Simulation summary

| compound | symmetry | method | θ_D from elastic constants [K] |
|---|---|---|---|
| orthorhombic NiAl | Pmmn, no. 59 | PET-OMAD-S (machine-learned potential) | 470.2 |